Simulation summary

r2SCAN+rVV10 gives SnMgTl$_{2}$Se$_{4}$ (space group I$\bar{4}$2m) a C$_{11}$ of 49.6 GPa, a C$_{12}$ of 18.3 GPa, a C$_{13}$ of 17.8 GPa, a C$_{33}$ of 80.9 GPa, a C$_{44}$ of 13.8 GPa and a C$_{66}$ of 12.4 GPa.

HSE06 predicts that C$_{17}$H$_{19}$MnO$_{2}$ (space group P$\bar{1}$) has a calculated minimum direct energy gap of 4.09 eV and a calculated band gap in the presence of spin-orbit coupling of 4.09 eV.

r2SCAN predicts that NiPdGa2 (space group P21) has a nearest-neighbour Ni–Ga distance of 2.42 angstrom and a nearest-neighbour Pd–Ga distance of 2.49 angstrom.

r2SCAN shifted to the HSE06 gap predicts that Ac2O2(CO3) (space group Cmcm) has a refractive index extrapolated to infinite wavelength of 1.82, an ε$_{∞}$ of 3.32, a RI at 589 nm of 1.85, a birefringence in the long-wavelength limit of 0.073, a birefringence (λ = 589 nm) of 0.077 and a V-number of 50.

r2SCAN+rVV10 gives Rb3Ca2NpS6 (space group C2/m) an electron effective mass m$_{e}$* along the b direction of 3.3 m0, an electron m* at 4° relative to the a axis of 4.0 m0 and an effective electron mass at 4° to the ab-plane normal of 7.9 m0.

r2SCAN predicts that MnFeAl (space group P4/nmm) has a real part of the dielectric function at 633 nm of -3.7 and an absorptive part ε$_{2}$ of the complex permittivity for 633 nm light of 20.

r2SCAN predicts that CoTi$_{3}$N (space group Cmcm) has an average Bader volume per Ti atom of 10.5 Å³, an average Bader volume per Co atom of 20.3 Å³ and an average Bader volume per N atom of 11.3 Å³.

r2SCAN gives AlPdCoMn (space group F$\bar{4}$3m) a n(Mn 3d) per atom summed over filled states of 5.6, an occupied Mn 3d band center relative to the Fermi level of -2.56 eV, a n(Co 3d) per atom summed over filled states of 7.9, an occupied Co 3d band center relative to the Fermi level of -1.87 eV, a n(Pd 4d) per atom summed over filled states of 9.3 and an occupied Pd 4d band center relative to the Fermi level of -4.11 eV.